Computed values

With r²SCAN, we obtain for LaAu2O4 (I41/a) a distance to the next valence band of its spin of 1.13 eV.
Calculations on MnV<sub>4</sub>S<sub>8</sub> (P6<sub>3</sub>/mmc, #194) with r²SCAN yield a distance to the next valence band of its spin of 0.00 eV.
Calculations on SrAgGe<sub>2</sub>O<sub>6</sub> (C2/c, #15) with r²SCAN yield a distance to the next valence band of its spin of 0.00 eV.
Calculations on SrCoSbO<sub>5</sub> (C2/c, #15) with r²SCAN+U yield a distance to the next valence band of its spin of 0.00 eV.
With r²SCAN+U, we obtain for Li<sub>4</sub>FeNbO<sub>6</sub> (C2, #5) a distance to the next valence band of its spin of 0.03 eV.
Calculations on KCr<sub>5</sub>S<sub>8</sub> (C2/m, #12) with r²SCAN yield a distance to the next valence band of its spin of 0.27 eV.
Calculations on Rb<sub>2</sub>NpCl<sub>2</sub>F<sub>4</sub> (C2/m, #12) with r²SCAN+rVV10 yield a distance to the next valence band of its spin of 0.13 eV and a distance to the valence top of the other spin of 1.99 eV.
With r²SCAN+rVV10, we obtain for RbVP<sub>2</sub>S<sub>7</sub> (C2, #5) a distance to the next valence band of its spin of 0.18 eV.
Calculations on Ca<sub>3</sub>Fe<sub>2</sub>Ge<sub>3</sub>O<sub>12</sub> (Ia-3d, #230) with r²SCAN+U yield a distance to the next valence band of its spin of 0.00 eV.
With r²SCAN, we obtain for gadolinium niobate (C2/c, #15) a distance to the next valence band of its spin of 0.11 eV.
Calculations on Bi<sub>2</sub>CdTcO<sub>6</sub> (R3, #146) with r²SCAN yield a distance to the next valence band of its spin of 0.14 eV.
Calculations on potassium scandium uranium sulfide (K₃Sc₂US₆) (C2/m) with r²SCAN yield a distance to the next valence band of its spin of 0.00 eV.
Calculations on Na2ErPuO6 (R-3) with r²SCAN yield a distance to the next valence band of its spin of 0.00 eV.
With r²SCAN, we obtain for MgRhPuO<sub>6</sub> (P-31c, #163) a distance to the next valence band of its spin of 0.11 eV.
With r²SCAN+U+rVV10, we obtain for Li<sub>4</sub>MoBr<sub>6</sub>F (F-43m, #216) a distance to the next valence band of its spin of 0.12 eV.
With r²SCAN+U, we obtain for 1T-Li<sub>2</sub>MnO<sub>2</sub> a distance to the next valence band of its spin of 0.00 eV.